{"formula": "As₂Au₃Na₂Tl", "sg": "No. 166", "xc": "r2SCAN", "field gradient Vzz (Au) [×10²¹ V/m²]": -35.1, "field gradient's asymmetry (Au)": 0.19, "quadrupole coupling size (Au) [MHz]": 465, "highest NQR line (Au) [MHz]": 234, "field gradient Vzz (Tl) [×10²¹ V/m²]": 0.50}
{"formula": "IrSe₄Sn", "sg": "No. 12", "xc": "r²SCAN+rVV10", "field gradient Vzz (Ir) [×10²¹ V/m²]": -10.3, "field gradient's asymmetry (Ir)": 0.14, "quadrupole coupling size (Ir) [MHz]": 204, "highest NQR line (Ir) [MHz]": 102}
{"formula": "AuGd₂LaMg₃Pd₂", "sg": "No. 38", "xc": "r2SCAN", "field gradient Vzz (La) [×10²¹ V/m²]": 0.75, "quadrupole coupling size (La) [MHz]": 3.75, "highest NQR line (La) [MHz]": 0.732}
{"formula": "Cd₂HgMg₆", "sg": "No. 189", "xc": "r2SCAN", "field gradient Vzz (Hg) [×10²¹ V/m²]": 22.2, "field gradient's asymmetry (Hg)": 0.00, "quadrupole coupling size (Hg) [MHz]": 208, "highest NQR line (Hg) [MHz]": 104}
{"formula": "Pd2AuBi2", "sg": "Immm", "xc": "r2SCAN", "field gradient Vzz (Au) [×10²¹ V/m²]": 15.0, "field gradient's asymmetry (Au)": 0.09}
{"formula": "HgMgS₂", "sg": "No. 160", "xc": "r2SCAN", "field gradient Vzz (Hg) [×10²¹ V/m²]": -1.37, "field gradient's asymmetry (Hg)": 0.00}
{"formula": "Cl₆HgNpSn", "sg": "No. 149", "xc": "r²SCAN+rVV10", "field gradient Vzz (Hg) [×10²¹ V/m²]": -0.89, "field gradient's asymmetry (Hg)": 0.00, "quadrupole coupling size (Hg) [MHz]": 8.30, "highest NQR line (Hg) [MHz]": 4.15, "field gradient Vzz (Sn) [×10²¹ V/m²]": 1.24}
{"formula": "CrMn2Pt", "sg": "P4/mmm", "xc": "r2SCAN", "field gradient Vzz (Pt) [×10²¹ V/m²]": -1.66, "field gradient's asymmetry (Pt)": 0.00}
{"formula": "HgI₄Sr₂", "sg": "No. 166", "xc": "r²SCAN+rVV10", "field gradient Vzz (Hg) [×10²¹ V/m²]": -1.06, "field gradient's asymmetry (Hg)": 0.00}
{"formula": "CaIr₉La₂", "sg": "No. 166", "xc": "r2SCAN", "field gradient Vzz (La) [×10²¹ V/m²]": 1.27}
{"formula": "AuInPd₂Sc₄", "sg": "No. 166", "xc": "r2SCAN", "field gradient Vzz (Au) [×10²¹ V/m²]": 6.36, "field gradient's asymmetry (Au)": 0.00}
{"formula": "Ge₄Pd₃PtSr₂", "sg": "No. 115", "xc": "r2SCAN", "field gradient Vzz (Pt) [×10²¹ V/m²]": 6.75, "field gradient's asymmetry (Pt)": 0.00}
{"formula": "AuEuP", "sg": "No. 194", "xc": "r2SCAN", "field gradient Vzz (Au) [×10²¹ V/m²]": 45.0, "field gradient's asymmetry (Au)": 0.00}
{"formula": "IrP₂RuY", "sg": "No. 119", "xc": "r2SCAN", "field gradient Vzz (Ir) [×10²¹ V/m²]": 1.09, "field gradient's asymmetry (Ir)": 0.00, "quadrupole coupling size (Ir) [MHz]": 21.5, "highest NQR line (Ir) [MHz]": 10.7}
{"formula": "AuBaIn", "sg": "No. 187", "xc": "r2SCAN", "field gradient Vzz (Au) [×10²¹ V/m²]": 36.4, "field gradient's asymmetry (Au)": 0.00}
{"formula": "Au₁₀LaPt₂", "sg": "No. 69", "xc": "r2SCAN", "field gradient Vzz (Pt) [×10²¹ V/m²]": -18.0, "field gradient's asymmetry (Pt)": 0.74}
{"formula": "Ga₃Ir₄TaY₂", "sg": "No. 115", "xc": "r2SCAN", "field gradient Vzz (Ta) [×10²¹ V/m²]": 2.12, "quadrupole coupling size (Ta) [MHz]": 163, "highest NQR line (Ta) [MHz]": 34.9}
{"formula": "IrLa₂Pd₃Si₄", "sg": "No. 115", "xc": "r2SCAN", "field gradient Vzz (Ir) [×10²¹ V/m²]": -12.0, "field gradient's asymmetry (Ir)": 0.00}
{"formula": "Au₄BaCa₄", "sg": "No. 86", "xc": "r2SCAN", "field gradient Vzz (Au) [×10²¹ V/m²]": -19.2, "field gradient's asymmetry (Au)": 0.37, "quadrupole coupling size (Au) [MHz]": 254, "highest NQR line (Au) [MHz]": 130}
{"formula": "As₄AuNi", "sg": "No. 14", "xc": "r2SCAN", "field gradient Vzz (Au) [×10²¹ V/m²]": 2.94, "field gradient's asymmetry (Au)": 0.30}
{"formula": "C₁₄H₁₂Cl₃N₅Os", "sg": "No. 15", "xc": "r²SCAN+rVV10", "field gradient Vzz (Os) [×10²¹ V/m²]": 37.6, "field gradient's asymmetry (Os)": 0.72, "quadrupole coupling size (Os) [MHz]": 783, "highest NQR line (Os) [MHz]": 424}
{"formula": "CaGe₃Pt", "sg": "No. 107", "xc": "r2SCAN", "field gradient Vzz (Pt) [×10²¹ V/m²]": -9.42, "field gradient's asymmetry (Pt)": 0.00}
{"formula": "BaLaAuS3", "sg": "Pnma", "xc": "r²SCAN+rVV10", "field gradient Vzz (Au) [×10²¹ V/m²]": 47.4, "field gradient's asymmetry (Au)": 0.15, "quadrupole coupling size (Au) [MHz]": 627, "highest NQR line (Au) [MHz]": 315}
{"formula": "ZrTi2Au", "sg": "Ama2", "xc": "r2SCAN", "field gradient Vzz (Au) [×10²¹ V/m²]": 1.46, "field gradient's asymmetry (Au)": 0.50}